First-principles data

crystal & symmetry & case & functional & remark & result \\
\hline
hafnium monosilicide (HfSi) & Pnma & (1 1 1) facet, outer planes as cut: Si/Si/Hf/Si at depths of 0.0/0.4/1.0/1.2 Å, axes: 6.9 × 3.8 × 5.2 Å & rev-vdW-DF2 & not checked against measurements & surface energy per unit area (at mid-range chemical potentials) 1.96 J m⁻²; surface energy per unit area (Si-poor limit) 2.09 J m⁻²; surface energy per unit area (Si-rich limit) 1.83 J m⁻² \\
dissociation of TaCl4I into TaCl4 and I in the gas phase & - & - & B2GP-PLYP-D3(BJ)//ωB97X-D3(BJ) & not checked against measurements; includes a large, rough spin-orbit shift & dissociation energy at 0 K 2.40 eV \\
surface dissociation step N2(ad) → 2 N(ad) on rhodium(111) with a pre-existing chlorine coverage of 7.0 atoms per nm² & - & 1.01 nm² cell & optB88-vdW//rev-vdW-DF2 & the same calculation in rev-vdW-DF2 missed its lab check on clean surfaces' barriers; the layer rearranges into a higher form than its reference, and a lower one may exist & ETS − EIS, with the adsorbed reactant as initial state 3.36 eV; reverse barrier referenced to the products adsorbed separately 2.09 eV; apparent activation energy relative to the gas-phase reactant 3.21 eV \\
amorphous oxide with a metal composition of In:Ga:Zn = 2:1:2 & - & O atom (bonded to 2 In and 2 Zn; to 1 In and 2 Zn without the defect; 3.71 Å from the defect) at interstitial H (charge -1; as a hydroxyl; nearest metals Zn at 2.6 Å, In at 2.7 Å, In at 2.7 Å, In at 2.8 Å and Zn at 3.0 Å) & LAK on r²SCAN geometries & such values missed their lab check; a learned potential made the glass; metals trap two of the electrons, and in HSE06 such forms are almost never as stable as charge +1; includes a lasting rearrangement of the glass & oxygen-17 quadrupolar coupling C_Q 3.68 MHz \\
amorphous WO3 with 4.1 OH per nm² (a model of tungsten's native oxide) & - & reaction Ru(EtCp)2 → C14H17Ru* + H* (by C-H scission; Ru(EtCp)2 = bis(ethylcyclopentadienyl)ruthenium), 1.46 nm² cell & r²SCAN+rVV10 & this method missed its lab check on barriers; a higher saddle may lie on the way; an unconfirmed saddle; one patch of a glass that a learned potential made & activation energy from the adsorbed state 1.69 eV; transition-state energy referenced to the reactants at infinite separation 0.52 eV \\
Ir(111) surface with a 1/4 ML (2×2) oxygen overlayer in fcc hollow sites & - & C atom (bonded to H, 2 C and Ru; one of 9 alike) of intact adsorbed RuCp2, coverage 0.98 per nm² & PBEsol ΔSCF on r²SCAN+rVV10 geometries & not checked against measurements; partly dissociated, with a bond stretched by over 18%; the hole is probably overscreened in this small cell & C 1s core-level shift relative to C bonded to H, 2 C and Ru in gas-phase RuCp2 (adsorbate-free surface's work function added) 0.73 eV \\
gas-phase ligand exchange via proton transfer TiBr4 + CH3CH(CH3)OH → Ti(CH3CH(CH3)O)Br3 + HBr & - & - & PW6B95-D3(BJ)//ωB97X-D3(BJ) & the same calculation in ωB97M-V missed its lab check on transition metals' reaction enthalpies & H(products) − H(reactants) at 298 K -23.2 kJ/mol \\
SiMe3(NMe2) adsorbed on Ru(0001), with a full layer of H in fcc hollows & - & coverage 0.99 per nm², intact & RPA@PBEsol//r²SCAN+rVV10 & not checked against measurements & adsorption energy (negative if bound) -0.43 eV \\
wurtzite zinc monoxide & - & La_Zn, charge +1, no free-carrier scattering, 1e20 defects/cm³, averaged over directions & r²SCAN + T-matrix and Boltzmann transport & this method missed its lab check on dopants that give free carriers; the defect's scattering is probably a little low & relative lowering of the 300 K lattice thermal conductivity 46 %; additional thermal resistivity at 300 K 18 m K/kW \\
vacuum-separated HfO2 (001) slab containing 6 cation planes and constructed from the non-centrosymmetric orthorhombic structure (space group Pca2_1) & - & polar axis c, with 1 × (3 O replaced by 2 N) on each face per 26 Å² cell, faces named by its polarization as cut & HSE06 on r²SCAN+rVV10 geometries & not checked against measurements; the film left that phase as it relaxed, and what it became depends on the search; rough, as the bare film leaves this phase & substitution energy relative to the bare film per 3 O replaced with 2 N, with NH3 as reactant and H2O as product (negative if favourable) 5.260 eV \\
the reaction SiBr2Cl* → SiBr2* + Cl* on Si-terminated TiSi(210) (axes b < c < a) & - & - & harmonic transition-state theory on optB88-vdW//rev-vdW-DF2 & the same calculation in rev-vdW-DF2 missed its lab check on barriers & log10 of the rate constant of the forward reaction in s⁻¹ at 200 °C 10.8; log10 of the rate constant of the forward reaction in s⁻¹ at 300 °C 11.1; log10 of the rate constant of the forward reaction in s⁻¹ at 400 °C 11.4; log10 of the reverse rate constant in s⁻¹ at 300 °C, per site at unit coverages 9.1 \\
amorphous In2O3 & - & O atom (neighbours In at 2.09 Å (which has 5 O), In at 2.12 Å (5 O), In at 2.23 Å (7 O)), defect-free, quenched sample 1, 1 eV broadening, energy scale calibrated to ZnO's measured peak & LAK with a full core hole on r²SCAN geometries & not checked against measurements; a learned potential made the glass & maximum cross-section σ_max of the 1st of 4 O K-edge absorption peaks 0.99 Mb; O K-edge XAS peak cross-section (peak 2 of 4) 0.64 Mb; O K-edge NEXAFS cross section at the 3rd of 4 maxima 0.75 Mb; maximum cross-section of the 4th of 4 peaks in the O K-edge absorption spectrum 0.48 Mb \\
clean Mo(110) & - & surface Mo atom (bonded to 10 Mo, and to C and Ga of the adsorbate; 0.1 Å above the adsorbate-free surface's top heavy atom; one of 2 alike) beside the adsorbed product of the step GaMe3 → GaMe2* + Me*, coverage 0.89 per nm² & r²SCAN+rVV10 & the product may have lower forms & min. Mo-Mo bond distance 2.68 Å; longest Mo-Mo bond distance 3.17 Å; Mo(surface)-C(adsorbate) bond distance 2.31 Å; Mo(surface)-Ga(adsorbate) bond distance 3.13 Å \\
amorphous In-Ga-Zn oxide (In:Ga:Zn = 3:1:2) & - & Zn atom (bonded to 5 O at 1.90 to 2.43 Å), defect-free, quenched sample 3 & r2SCAN & such values missed their lab check; a learned potential made the glass & ⁶⁷Zn quadrupolar coupling constant C_Q -17.6 MHz; EFG asymmetry parameter η 0.28 \\
gaseous FeBr2⁻ & - & quartet, anion of: iron dibromide & ωB97X-D3(BJ) & - & central atom–ligand distance d(Fe–Br) 2.340 Å; ∠Br–Fe–Br 180 degrees \\
monoclinic gallium sesquioxide & - & Li_Ga, on the 4i site with 4 O neighbours at a mean 1.85 Å & HSE06 & a lower state may be missing & zero-phonon line for electron capture in charge state -1 2.48 eV; lattice reorganization energy λ (e⁻ capture, initial q = -1) 1.42 eV; average phonon energy for electron capture in charge state -1 57 meV; Huang–Rhys factor S (lower bound, electron capture, q = -1) 24.9; configuration-coordinate crossing-point barrier for electron capture by the -1 charge state 0.20 eV; emission maximum assuming radiative electron capture by a center of charge -1 1.05 eV \\
ruthenium monoaluminide (RuAl) & Pm-3m & [1-11]-oriented step edge on the (110) face, unreconstructed, one layer high, from the vicinal (5 4 -1) surface with terraces 10.9 Å wide, mean over the Al atoms with 10 neighbours within 3.09 Å & PBEsol & - & outward displacement from the bulk position normal to the vicinal surface -0.01 Å; average change from bulk in the lengths of bonds to neighboring atoms -0.2 % \\
platinum (111) surface with adsorbed AlCl & - & 1.29 nm² cell & RPBE//rev-vdW-DF2 & not checked against measurements; the surface itself rearranges; lies above a mixture of thinner and denser layers in rev-vdW-DF2 & E_ads per adsorbate at 11.7 nm⁻² (average, negative = bound) -2.16 eV \\
B2 ScAl & Pm-3m & - & TASK & not checked against measurements & G/A (ballistic) across (001) 0.350 ×10¹⁵ S/m²; G/A (ballistic) across (110) 0.356 ×10¹⁵ S/m²; G/A (ballistic) across (111) 0.351 ×10¹⁵ S/m²; average Sharvin conductance per unit area over all plane orientations 0.353 ×10¹⁵ S/m² \\
polar orthorhombic (Pca21) HfO2 with Sr on 6.25% of the cation sites and compensating vacancies on 3.12% of the O sites & - & (001) film at 0% biaxial strain, one quasi-random Hf30Sr2O62 cell, single domain, axis 1 the long one and 3 along the polarization as counted from fluorite & r2SCAN & not checked against measurements & piezoelectric charge constant d33,f of a clamped film, perpendicular to the film plane -3.47 pm/V \\
Cl-terminated Si(001)-(2×1) except at the reaction site & - & reaction SiH2Cl2(g) → SiH2Cl* + Cl* (dissociative adsorption) at the two atoms of one dimer (bare Si and bare Si), 2.36 nm² cell & transition-state theory on HSE06-D3(BJ)//r²SCAN+rVV10 with a CCSD(T) cluster correction & r2SCAN+rVV10 missed its lab check on barriers & log10(k/s⁻¹) from the adsorbed state at 800 °C 11.2; log10(k/s⁻¹) from the adsorbed state at 1000 °C 11.4 \\
vacant O site at the 180° domain wall lying in the (010) plane of the polar o-phase (Pca2₁) of Hf0.5Zr0.5O2 & - & with the tetragonal pattern kept and the polar layers in register, cations ordered in planes that alternate along c, charge +2, defect at (0.25, 0.25, 0.25) of the non-polar parent's cell, 4-fold O site, one defect per 53 Å² of wall, wall moving with oxygen staying in its cation tetrahedron & r²SCAN+rVV10 & not checked against measurements; the wall slides freely from some places; uncorrected for its images' field, which can attract the wall & overall activation energy for the domain wall to cross the defect, easier direction 0.914 eV; overall migration barrier of the domain wall past the defect in the harder direction 0.985 eV \\
a-InGaZnO4 at a low density of 4.75 g/cm³ & - & O atom (bonded to 1 In, 1 Ga and 2 Zn at 1.84 to 2.30 Å), defect-free, quenched sample 3 & r2SCAN & such values missed their lab check; a learned potential made the glass; the sign means little, as η is near 1 & oxygen-17 quadrupolar coupling C_Q -1.57 MHz; EFG asymmetry parameter η 0.99 \\
gas-phase EI fragmentation pathway OsOCl + e⁻ → OsCl + O⁺ + 2e⁻ & - & - & B2GP-PLYP-D3(BJ)//ωB97X-D3(BJ) & not checked against measurements & thermochemical threshold Eth(0 K) 19.91 eV \\
180° wall between polar domains on the (11-20) plane of wurtzite Al0.875La0.125N & - & the armchair inversion boundary, one random arrangement of 240 sites & r²SCAN+rVV10 & not checked against measurements & DW energy 268 mJ/m²; mean DW migration barrier, planar wall, per step 258 mJ/m² \\
amorphous oxide with a metal composition of In:Ga:Zn = 1:1:4 & - & Zn atom (bonded to 4 O at 1.96 to 2.05 Å) (the lower in coupling of 2 such), defect-free, quenched sample 4 & HSE06 on r²SCAN geometries & such values missed their lab check; a learned potential made the glass & ⁶⁷Zn quadrupolar coupling constant C_Q 18.0 MHz \\
ordered Hf0.5Zr0.5O2 & Pc & La_Hf, polar orthorhombic phase, Hf and Zr in alternate (001) planes, charge +1, spin 1, about C1 symmetry, nucleus: Zr with 7 O at 2.03 to 2.28 Å, 7.62 Å from the atom with the most spin & PBEsol on HSE06 geometries & a lower, rearranged state exists; the defect's images may have set the spin's place; the isotropic part lacks core polarization & ⁹¹Zr dipolar hyperfine term T (A∥ = a_iso + 2T) -2.95 MHz \\
gaseous B(CF3)3 & - & name: tris(trifluoromethyl)borane & ωB97M-V//ωB97X-D3(BJ) & - & F 2p character of the orbital vacated on vertical ionization 55 %; B 2p character of the orbital vacated on vertical ionization 21 %; C 2p character of the orbital vacated on vertical ionization 15 %; C 2s character of the orbital vacated on vertical ionization 5 %; weight of the vertical-ionisation hole orbital outside the span of the occupied free-atom shells 4 %; RMS radius of the vertically ionized orbital 2.0 Å \\
amorphous oxide with a metal composition of In:Ga:Zn = 4:2:3 & - & Ga atom (bonded to 4 O; 3.16 Å from the defect) at interstitial H (charge +1; as a hydroxyl; nearest metals In at 2.7 Å, Ga at 2.7 Å, In at 2.8 Å, In at 2.8 Å and Ga at 3.2 Å) & r2SCAN & not checked against measurements; a learned potential made the glass; without the cell's charged background, about 0.2 eV higher per unit of positive charge; with the core hole its sign may differ & initial-state gallium 1s core-electron binding energy minus its mean value in the film without defects 0.08 eV; initial-state Ga 1s core-level binding energy shift relative to the same atom in the defect-free structure 0.03 eV \\
monoclinic ZrO2(010) sandwiched between TiN(001) electrodes & - & Ti atom (bonded to 5 N at 2.07 to 2.20 Å and 1 O at 2.18 Å; in the electrode's outer plane) in a stack & PBEsol ΔSCF on r²SCAN geometries & atoms' shifts narrowly missed their lab check; one small model of the interface; the stack has a lower, rebuilt form; the stack's own moments are left out & Ti 2p3/2 core-level binding energy referenced to EF and calibrated against one experimental peak 455.73 eV; Ti 2p core-level shift relative to the mean binding energy inside the electrode 0.17 eV; initial-state contribution to the Ti 2p core-level shift relative to the mean line inside the electrode 0.23 eV; screening part of the Ti 2p XPS chemical shift, measured from the mean peak position inside the electrode -0.06 eV \\
the gas-phase dissociative ionization e⁻ + WOF4(NHMe2) → WOF4 + HNMe2⁺ + 2 e⁻ & - & - & PBE0-D3(BJ)//ωB97X-D3(BJ) & not checked against measurements & thermochemical threshold Eth(0 K) 9.21 eV \\
germanium (Ge) & Fd-3m & ordered Ti-for-Ge substitution (1 per 16 Ge sites), neutral Ge15Ti cell of symmetry F-43m, in tension along [111], other stresses relaxed & r2SCAN & - & volume strain εV in tension at ε = 1% 0.6 %; volume strain εV in tension at ε = 2.5% 1.5 %; volume strain εV in tension at ε = 5% 2.9 %; volume strain εV in tension at ε = 7.5% 4.4 %; volume strain εV in tension at ε = 10% 6.0 %; volume strain εV in tension at ε = 12.5% 7.7 % \\